When the reaction N-Zr(NEtMe)3* + NH3 → N-Zr(NH2)(NEtMe)2* + HNEtMe (co-reactant's ligand exchange; following N-H* + Zr(NEtMe)4 → N-Zr(NEtMe)3* + HNEtMe; the grafted Zr is bonded to one NH and one NH2 of the surface) on beta-Si3N4 (0001) surface, 6.0 NH2/nm² + 6.0 NH/nm² (1.50 nm² simulation cell) is calculated with r2SCAN+rVV10, the d(H–N) at the TS (bond formed) is 1.27 angstrom, the d(Zr–N) at the TS (bond formed) is 2.35 angstrom, the d(N–H) at the TS (bond cleaved) is 1.34 angstrom, the d(Zr–N) at the TS (bond cleaved) is 2.32 angstrom and the lower bound on ν_imag at the transition state is 1154 cm⁻¹.
We ran HSE06 on a Ge dangling bond (backed by two Ge and one O) with B in place of the Ge near the interface of HfO2 on Ge(001) (0.3 Å into the Ge from interface 2, the lower (001) face of Ge against HfO2) (remark: one site in one model; one charge is only metastable; this method missed its lab check) and found that its defect level (0/-1) above EV of germanium is 2.76 eV, its defect level (0/-2) above EV of germanium is 1.88 eV and its defect level (-1/-2) above EV of germanium is 1.01 eV.
When the band of the bend of SiH bonded to three Si (4 modes per cell) at the reacting site after the step SiH2Cl2(g) → SiH2Cl* + Cl* (at two bonded surface atoms (bare Si and bare Ge)) on H-terminated Si(110) (apart from the reaction site) (slab model with a cell area of 1.3 nm²) is calculated with PBEsol (remark: the product may have lower forms), the intensity-weighted band center in the harmonic approximation is 587 cm⁻¹.
We ran r2SCAN on the (Fe_Ga + V_N) complex in wurtzite GaN (N↑ − N↓ equivalent to 4 μB at q = +2 and 5 μB at q = +1) (remark: such values missed their lab check) and found that its effective harmonic phonon energy of the q = +2 potential energy curve in the +2/+1 configuration coordinate diagram is 16 meV, its Franck–Condon shift dFC in charge state +1, from the geometry of charge state +2 is 0.86 eV, its Huang–Rhys factor on the q = +1 potential energy surface, starting from the q = +2 structure is 36, its effective harmonic phonon energy of the q = +1 potential energy curve in the +2/+1 configuration coordinate diagram is 21 meV and its PL FWHM (0 K, electron capture, initial charge +2) is 0.38 eV.
We ran LAK on r2SCAN geometries on GaN (hexagonal, P63mc) with 2.78% Ti occupancy on the Ga site (1.2×10²¹ cm⁻³) (supercell with periodic neutral dopants, lattice constants from r2SCAN for the undoped host, m site, no spin-orbit) (remark: not checked against measurements; another form is close in energy, and other methods may prefer it; dopant states pin the Fermi level, so the carrier count is an estimate) and found that its total spin moment per impurity is 0.94 Bohr magnetons, its atom-resolved magnetic moment M(Ti) is 0.80 Bohr magnetons and its moment carried by the atoms neighbouring titanium is -0.04 Bohr magnetons.
When an ordered monolayer of the carboxylic acid C11H5F17O2 (R-COOH → RCOO* + ½ H2, R = 1H,1H,2H,2H-perfluorodecyl) on bare Al(111) (3.63 molecules per nm², 1 per cell) is calculated with rev-vdW-DF2 (remark: not checked against measurements; a thicker slab binds a little more weakly), the monolayer formation energy per molecule from the uncoated substrate and the vapor (negative values favorable) is -2.40 eV and the monolayer formation energy per unit area from the uncoated surface and the gas (negative if favourable) is -8.7 eV/nm².
When the aqueous oxidation of the Si-Si bond of SiH(OSiH3)(SiH3)-SiH3 (a cluster model of silicon's native oxide) by peracetic acid with HF (stepwise oxidation mechanism, with 3 additional explicit waters, etchant as a preformed complex at 1 M) is calculated with ωB97M-V/SMD//B3LYP-D4 (remark: this method missed its lab check), the G_rel of the reactant complex (RC) at 25 °C, with the infinitely separated reactants set to zero is 26.9 kJ mol⁻¹, the first transition-state Gibbs energy referenced to infinitely separated reactants (silicon–oxygen bond formation and 3 hydrogen transfers, 25 °C) is 86.5 kJ mol⁻¹, the Gibbs energy of the addition intermediate at 25 °C measured from the isolated reactants is 79.3 kJ mol⁻¹, the G(TS2) − G(separated reactants) for Si–O bond making, Si–Si and O–O bond breaking and H transfer at 25 °C is 92.1 kJ mol⁻¹ and the Gibbs free energy of the product complex relative to the separated reactants at 25 °C is -509.1 kJ mol⁻¹.
We ran HSE06-D3(BJ)//r2SCAN+rVV10 on the reaction Al(acac)* + 2 F* → Al vacancy + AlF2(acac)(g) at a top Al atom (originally bonded to 6 F) on 6-fold site of α-AlF3(01-12) (in-plane supercell area: 1.92 nm2) (remark: not checked against measurements) and found that its energy change on desorption of the etch product is 5.33 eV.